Calculated properties

O adsorbed as a single atom on Ru(0001) carrying 1.9 CH3C(NCH3)2 fragments/nm², 1.59 nm² cell, Me-amd: N,N'-dimethylacetamidinate by rev-vdW-DF2 -> Bader charge on the adsorbate (net) -0.89 e, work function change upon adsorption, ΔΦ 0.00 eV, highest-frequency harmonic mode of the adsorbate 467 cm^-1
IrCp adsorbed on Ir(111) precovered with 3.9 N per nm², surface cell area 1.03 nm² by rev-vdW-DF2 -> Bader charge on the adsorbate (net) 0.61 e, work function change upon adsorption, ΔΦ -1.58 eV, highest-frequency harmonic mode of the adsorbate 3159 cm^-1
Ru(dmbd) adsorbed on Al/Ru-terminated RuAl(110), dmbd: 2,3-dimethylbutadiene by rev-vdW-DF2 -> Bader charge on the adsorbate (net) -0.43 e, change in work function due to adsorption of one adsorbate per 1.01 nm² -0.70 eV, highest-frequency harmonic mode of the adsorbate 3125 cm^-1
CCH₂NH₂ adsorbed on the Co/Si termination of CoSi₂(110) by rev-vdW-DF2 -> Bader charge on the adsorbate (net) -1.46 e, change in work function due to adsorption of one adsorbate per 1.21 nm² -0.88 eV, highest-frequency harmonic mode of the adsorbate 3450 cm^-1
CHNH adsorbed on Al/Cu-terminated η2-CuAl(001) (axes b < c < a) by rev-vdW-DF2 -> Bader charge on the adsorbate (net) -1.00 e, change in work function due to adsorption of one adsorbate per 1.23 nm² -0.36 eV, highest-frequency harmonic mode of the adsorbate 3329 cm^-1
Ni-terminated δ-Ni₂Si(100) (axes b < a < c) precovered with 9.6 O per nm² with adsorbed atomic Cl, surface cell area 1.05 nm² by rev-vdW-DF2 (remark: the surface itself rearranges; the layer rearranges into a lower form than its reference; may include a further rebuilding of the surface) -> Bader charge on the adsorbate (net) -0.44 e, work function change upon adsorption, ΔΦ -0.07 eV, highest-frequency harmonic mode of the adsorbate 297 cm^-1
CH₃C(CH)CH₂ on the Al/Cu-terminated (101) facet of the θ phase of CuAl₂ by rev-vdW-DF2 -> Bader charge on the adsorbate (net) -1.34 e, change in work function due to adsorption of one adsorbate per 1.41 nm² -0.28 eV, highest-frequency harmonic mode of the adsorbate 3023 cm^-1